crystal  case  theory  shortest iridium–hydrogen distance, from the molecule to an inhibitor [Å]  h(Ir) of the precursor above the uppermost heavy atom of the unperturbed layer [Å]  net charge of the adsorbed molecule by Bader charge analysis [e]
bare Cu(111)  (1,3-cyclohexadiene)(methylcyclopentadienyl)iridium adsorbed on a full inhibitor layer of aniline (bound by aniline → C6H6N* + ½ H2; 5.4 per nm²), less one molecule per cell,, 1.48 nm² cell  r2SCAN+rVV10  2.92  3.2  0.01